DFT (PBEsol) gives perovskite SrTiO3 with 3 Sr replaced by Nd and 3 Ti by Al in a supercell of 8 formula units (single SQS, zero stress, space group P1, pseudocubic axes with a ≤ b ≤ c) (remark: the same calculation in PBEsol on the r2SCAN+rVV10 structure missed its lab check) an optical dielectric constant ε_opt (E ∥ a) of 5.48, a high-frequency dielectric constant along b of 5.57 and an optical dielectric constant along the c axis of 5.44. BEEF-vdW on rev-vdW-DF2 geometries gives an ordered monolayer of the thiol C18H38S (R-SH → RS* + H*, R = octadecyl, H* on a surface anion) on Al2O3(1-102) (α phase, clean surface) (remark: this kind of calculation missed its lab check) a grafting density σ with the lower energy per molecule (tested at 2.74 and 4.11) of 2.74 molecules/nm². DFT (r2SCAN) predicts that lithium on the niobium site in NNb [No. 187] has a Li Bader charge of 0.87 e, a local magnetic moment on Li of 0.02 μB, a defect relaxation volume of -3.1 Å^3, a shortest lithium-nitrogen distance of 2.30 angstrom and a shortest lithium-niobium distance of 2.79 angstrom. DD-PBE0 on HSE06 geometries predicts that Mg on Hf's site next to interstitial Cu in monoclinic HfO2 [P21/c] (charge +2, spin 1/2, about C1 symmetry, nucleus: Hf with 7 O at 2.03 to 2.26 Å, 2.12 Å from the atom with the most spin) has a spin density integrated over the atom's Voronoi cell of -0.013 electrons. TASK on r2SCAN geometries gives ZnTe:Al (F-43m, N_Al = 2.8×10²⁰ cm⁻³, 1.56% of Zn sites) (neutral dopants in a periodic supercell, lattice constants fixed at the undoped r2SCAN+rVV10 values, without SOC) (remark: not checked against measurements) an energy of the L valley above the CBM (undoped) of 0.262 eV and a L-valley energy relative to the conduction band edge (doped minus undoped) of -0.014 eV. PBEsol ΔSCF on r2SCAN+rVV10 geometries gives a C atom (in CH4GaO; bonded to 3 H and Ga) of the adsorbed product of the step O-GaMe2* + H2O → O-GaMe(OH)* + CH4 (earlier: GaMe3 binds at O-H and loses Me as CH4) on hydroxylated (010) face of beta-Ga2O3 bearing 5.8 terminal and 5.8 bridging OH groups per square nanometer (adsorbed at a surface density of 0.73 × 10¹⁴ per cm²) (remark: not checked against measurements; the product may have lower forms) a C 1s CLS (ref.: C bonded to 3 H and Ga in GaMe3 gas) of -0.20 eV. HISS gives interstitial O in the near-interface region of the Al2O3/Al0.25Ga0.75N(0001) system (3.8 Å into amorphous Al2O3 from interface 1 (Ga face, (0001), of Al0.25Ga0.75N against Al2O3), bonded to 2 Al + 1 O at charge 0 and to 3 Al at charge -2) (remark: one site in one model; the same calculation in HSE06 missed its lab check) a (0/-2) charge transition level above the VBM of Al0.25Ga0.75N of 1.94 eV. r2SCAN+rVV10 gives the reaction GeH3Cl(g) → GeH3* + Cl* (dissociative adsorption; GeH3 goes to the Si rest atom and Cl to the Si adatom) at an adatom and the nearest rest atom (bare Si and bare Si) on clean silicon (111) surface with a 2×2 array of adatoms (1.54 nm² slab cell) (remark: not checked against measurements) a reactant adsorption energy (negative if bound) of -0.33 eV and an E(product) − E(separated reactants) of -2.51 eV. optB88-vdW//rev-vdW-DF2 predicts that OH adsorbed on Ir(100) (simulation cell of 1.19 nm² in the surface plane) (remark: at best metastable in rev-vdW-DF2) has an integral formation energy per adsorbate at 15.1 nm⁻², H2O(g)/H2(g) references of 0.02 eV. r2SCAN-D4/SMD//B3LYP-D4 gives Ge-Ge bond cleavage in GeH2(GeH3)-GeH3 (a cluster model of germanium) by HF2⁻ in aqueous solution (4 extra explicit H2O, [etchant] = 1 M, direct route, no adduct) (remark: this method missed its lab check; a structure keeps a stray imaginary mode) a Gibbs free energy of the product complex relative to the separated reactants at 25 °C of 37.8 kJ mol⁻¹. RPBE on rescaled r2SCAN geometries gives a free-standing 0.62 nm diameter [100] nanowire of TaC [Fm-3m] (12 atoms per repeat, as Ta6C6) (remark: this method missed its lab check on elements' work functions) a Φ of 3.26 eV. optB88-vdW//rev-vdW-DF2 gives dissociation of adsorbed Nb(CH3) into adsorbed Nb and adsorbed CH3 on Si-terminated NbSi2(10-12) precovered with 9.8 Si atoms/nm² (simulation cell of 1.53 nm² in the surface plane) (remark: the same calculation in rev-vdW-DF2 missed its lab check on clean surfaces' barriers; the surface itself rearranges; the clean surface's value is doubtful) an ETS(covered) − ETS(clean), both relative to the gas phase of -0.60 eV. PBE0-D3(BJ)/SMD//B3LYP-D4 with no outer waters gives the aqueous-phase complexation reaction WO(OH)3(H2O)2 + C6H6O2 ⇌ WO(C6H4O2)(OH)(H2O)2 + 2 H2O (ligand, in any protonation state: catecholate) (remark: not checked against measurements, and ωB97M-V/SMD's mean absolute error on binding constants is 9.3 log units) a log Keq at 25 °C of 6.0. DFT (r2SCAN) predicts that the hydrogen interstitial in cuprite (Cu2O) (total spin moment of 0 μB in the +1 charge state and 1 μB in the 0 charge state, with a metastable structure in the 0 charge state) (remark: one vibration describes it poorly; such barriers missed their lab check, and real ones can be far lower) has a classical hole capture barrier at charge 0 from the configuration coordinate diagram of 0.00 eV. binary-encounter-Bethe (BEB) theory on G0W0 levels//ωB97X-D3(BJ) gives gaseous SnH(OH)2 (name: hydridodihydroxotin) (remark: not checked against measurements) an electron energy at which the ionization cross section peaks of 76 eV. ωB97M-V/SMD//B3LYP-D4 gives the aqueous oxidation of the Si-Ge bond of Si(OH)-Ge at a corner of a ten-atom cage cut from silicon and capped with H, as on a (111) face, with Si elsewhere (a cluster model of SiGe) by HO2⁻ (1 M etchant, +3 explicit H2O, multi-step oxidation) (remark: this method missed its lab check; ωB97M-V's barriers for Ge and SiGe are far above those from measured etch rates) a ΔG‡ component at 25 °C from the electronic energy in vacuum of 23.4 kJ mol⁻¹, a continuum solvation contribution to ΔG‡ at 25 °C of 9.7 kJ mol⁻¹, a vibrational zero-point term in the activation Gibbs energy at T = 25 °C of -0.1 kJ mol⁻¹, a thermal enthalpy correction to ΔG‡ (excluding ZPE) at 25 °C of -3.0 kJ mol⁻¹ and an entropic contribution (−TΔS‡) to the Gibbs free energy of activation at 25 °C of 10.2 kJ mol⁻¹. DD-r2SCAN predicts that the hydrogen interstitial next to oxygen on the nitrogen site in GaN (total spin moment of 0 μB in the +2 charge state and 1 μB in the +1 charge state, with a metastable structure in the +2 charge state) (remark: one charge is never the lowest (negative U); the pair isn't bound at some charges; from an extrapolated curve; such values missed their lab check) has a Franck–Condon energy EFC in final charge state +1, from the ground-state geometry of initial charge state +2 of 1.04 eV and a Huang–Rhys S of the final charge state +1 after a vertical transition at the geometry of charge state +2 of 36. DFT (r2SCAN) predicts that a Ga atom (bonded to 4 O at 1.82 to 1.86 Å) (the higher in coupling of 2 such) in a-Ga-Zn-O (cation ratio Ga:Zn = 1:2) (undefected host, quenched structure no. 3) (remark: such values missed their lab check; a learned potential made the glass) has a ⁷¹Ga quadrupolar coupling constant C_Q of 10.9 MHz and an electric-field-gradient (EFG) asymmetry η of 0.59. DD-PBE0 on HSE06 geometries predicts that mercury on the magnesium site in MgO (charge -1, spin 1/2, about Oh symmetry, nucleus: O with 5 Mg at 1.93 to 2.12 Å and 1 Hg at 2.36 Å, 2.36 Å from the atom with the most spin, mean of 6 alike) has a ¹⁷O isotropic hyperfine coupling constant of -114 MHz, an electron–nuclear dipolar coupling constant T for ¹⁷O (A∥ = A_iso + 2T) of -12.5 MHz, an oxygen-17 quadrupole coupling constant (QCC) of 0.33 MHz and a spin density integrated over the atom's Voronoi cell of 0.083 electrons. PW6B95-D3(BJ)//ωB97X-D3(BJ) gives the gas-phase protolysis Al(CH3CH(CH3)O)(CH3)Cl + HCl → Al(CH3CH(CH3)O)Cl2 + CH4 (remark: the same calculation in ωB97M-V missed its lab check on activation energies) an enthalpic barrier at 298 K from infinitely separated reactants along the singlet reaction path of 13.1 kJ mol⁻¹. PBEsol ΔSCF on HSE06 geometries gives an O atom (bonded to 4 Ga at 1.87 to 2.09 Å; 3.3 Å into the β-Ga2O3 from the interface) in a stack of amorphous SiO2 on β-Ga2O3(001) (remark: atoms' shifts narrowly missed their lab check; one small model of the interface) an O 1s core-electron binding energy (CEBE) minus its mean inside the β-Ga2O3 of 0.36 eV, an initial-state part of the O 1s shift (relative to the mean line inside the β-Ga2O3) of 0.34 eV and a final-state (screening) part of the O 1s shift (relative to the mean line inside the β-Ga2O3) of 0.02 eV. harmonic transition-state theory on rev-vdW-DF2 predicts that the decomposition of chemisorbed or physisorbed Hf(NH3)F3 to surface-bound Hf(NH3)F2 and F on Hf/N-terminated HfN(100) (remark: this method missed its lab check on barriers) has a log10(k1/s⁻¹), forward step, T = 200 °C of 4.0, a log10(k1/s⁻¹), forward step, T = 300 °C of 5.4, a log10(k1/s⁻¹), forward step, T = 400 °C of 6.4 and a lg(k_rev/s⁻¹) at 300 °C, site-normalised, unit coverages of 5.1. r2SCAN on r2SCAN+rVV10 geometries gives a t-HfO2 (101) slab in vacuum (P42/nmc, 6 cation layers) (indexed on a 3.6 × 3.6 × 5.2 Å cell, with 2 H2O taken up on each face, doped with 2 Gd for Hf and 1 O vacancy per 45 Å² cell, dopants in the second cation layer at the face with the lower vacuum level before doping) (remark: the same calculation in r2SCAN+rVV10 missed its lab check; the doped film is only metastable with the dopants in the middle) a segregation energy (mid-film reference, negative values favorable) of 0.016 eV per Gd. HSE06 on r2SCAN geometries gives a Ga atom (bonded to 4 O; 3.38 Å from the defect) at interstitial H (charge -1; as a hydroxyl; nearest metals Zn at 2.4 Å, Zn at 2.5 Å, Ga at 2.9 Å, Ga at 3.2 Å and In at 3.3 Å) in a-In–Ga–Zn–O with cation ratio In:Ga:Zn = 3:1:2 (remark: such values missed their lab check; a learned potential made the glass; it may ionize in a larger cell; metals trap two of the electrons, and in HSE06 such forms are almost never as stable as charge +1; includes a lasting rearrangement of the glass) a ⁷¹Ga quadrupolar coupling constant C_Q of 14.8 MHz.